{"compound": "atokite (Pd3Sn)", "system": "Mn_Pd defect, substitution level 1/24", "method": "PBEsol0", "remark": "doubtful: the moment doesn't fit the electron count, so bands are partly filled on this k-mesh", "calculated HOMO-LUMO gap [eV]": 0.000, "total spin moment per cell [μB]": 4.75, "maximum local spin moment [μB]": 4.491}
{"compound": "cubic copper(I) tetracyanoborate", "space_group": "P-43m", "system": "Cu-site vanadium, substitution level 1/4", "method": "HSE12s", "remark": "doubtful: the cell's symmetry or starting geometry may have kept it from a lower structure", "calculated HOMO-LUMO gap [eV]": 0.513}
{"compound": "monoclinic Ag2HgSnS2Te2", "space_group": "C2", "system": "As_S defect, substitution level 1/8", "method": "HSE", "calculated HOMO-LUMO gap [eV]": 0.000}
{"compound": "orthorhombic SnGe2Si4", "space_group": "Imm2", "method": "GFN1-xTB (tight binding)", "calculated HOMO-LUMO gap [eV]": 0.126}
{"compound": "monoclinic P2Se", "space_group": "P21/m", "system": "S_P defect (next to 3 P), substitution level 1/16", "method": "HSE06+D3(BJ)", "calculated HOMO-LUMO gap [eV]": 0.000}
{"compound": "monoclinic GaSi3C3N", "space_group": "Pm", "system": "neutral V_C defect (site 3 of 3), 32-atom simulation cell", "method": "PBE0-1/3", "calculated HOMO-LUMO gap [eV]": 2.679}
{"compound": "MnBiVO5", "space_group": "P1", "system": "Hf substituting for V, 1 in 4", "method": "GGA-PBEsol", "calculated HOMO-LUMO gap [eV]": 0.424}
{"compound": "trigonal Ba5Co5O14 (barium cobalt oxide)", "space_group": "P-3m1", "system": "S_O defect (site 1 of 3), substitution level 1/14", "method": "HSE", "calculated HOMO-LUMO gap [eV]": 1.835, "total spin moment per cell [μB]": 11, "maximum local spin moment [μB]": 3.092}
{"compound": "monoclinic La2Ti2SiO9", "space_group": "C2/m", "system": "Ti-site vanadium (site 1 of 2), substitution level 1/4", "method": "AM05", "calculated HOMO-LUMO gap [eV]": 0.000}
{"compound": "CsKSb3", "space_group": "Fmmm", "method": "GGA-PBEsol", "calculated HOMO-LUMO gap [eV]": 0.000}
{"compound": "cubic Sc-Pd compound Sc2Pd", "space_group": "Fd-3m", "method": "r²SCAN", "calculated HOMO-LUMO gap [eV]": 0.000}
{"compound": "open-framework elemental silicon (Si24)", "system": "Rh_Si defect (site 3 of 3), substitution level 1/36", "method": "DD-RSH-CAM", "remark": "doubtful: the run may have ended in a false, metastable or unconverged electronic or spin state", "calculated HOMO-LUMO gap [eV]": 0.000, "total spin moment per cell [μB]": 0.500, "maximum local spin moment [μB]": 0.078}